Simulation summary

When the recoil ejection of TiF from the surface of initially clean TiN(100) surface with F added to a coverage of 2.8 × 10¹⁴ cm⁻² (0.71 nm² cell, 0 K, initial velocity along the outward normal given to the whole TiF unit, which is anchored by 5 Ti-N bonds and whose Ti sits 1.82 Å below the top atom) is calculated with r2SCAN, the mean Ti–N anchoring bond length, pre-kick is 2.17 Å, the Ti-F bond distance internal to the group, pre-kick is 1.82 Å, the net Bader charge on the group before the kick is 1.34 e, the q(Ti) of the kicked atom (Bader partitioning, before recoil) is 2.01 e and the mean Bader charge on the bonded N neighbors before the kick is -1.69 e.